Simulation summary

* IrPd2Al8 [#12]: r²SCAN absorption cross section per particle volume (C_abs/V) for a small sphere immersed in water, 400 to 700 nm 14 μm²/μm³, absorption cross section per particle volume (C_abs/V) for a small sphere immersed in water, 700 to 1350 nm 5.1 μm²/μm³